Q: What does HSE06 hybrid DFT give for a •N≡Ga3 dangling bond with an added F, near the interface of SiO2 on polar-face Al0.25Ga0.75N (1.1 Å into the Al0.25Ga0.75N from interface 2, the N face, (000-1), of Al0.25Ga0.75N against SiO2) (remark: one site in one model; a lower structure may be missing; the passivant doesn't stay bonded at the defect; the defect moves or rebonds away from this site; a nearby site is lower; a lower state of another sort isn't counted; this method missed its lab check)?
A: The thermodynamic charge transition level ε(0/-1) referenced to the Al0.25Ga0.75N valence band maximum is 1.43 eV.